| Formula | Case | Functional | Remark | Isotropic ⁶⁹Ga hyperfine coupling a [MHz] | Axial ⁶⁹Ga hyperfine coupling b (A∥ = a + 2b) [MHz] |
|---|---|---|---|---|---|
| hexagonal gallium nitride | magnesium–manganese defect pair (Mg_Ga–Mn_Ga), charge -1, spin 2, about Cs symmetry, nucleus: Ga with 4 N at 1.95 to 1.96 Å, 3.17 Å from the atom with the most spin, mean of 2 alike | PBEsol on HSE06 geometries | the isotropic part lacks core polarization | 12.4 | 0.72 |